Q: What does HSE06 give for an Ag-on-Cd substitution (Ag_Cd) in Mg3CdTe4 (space group P-43m, No. 215) (chemically ordered alloy)?
A: The r_min(Ag–Te), charge state q = 0 is 2.78 Å, the Ag off-site displacement, q = 0 is 0.02 Å, the r_min(Ag–Te), charge state q = -1 is 2.81 Å and the Ag off-site displacement, q = -1 is 0.01 Å.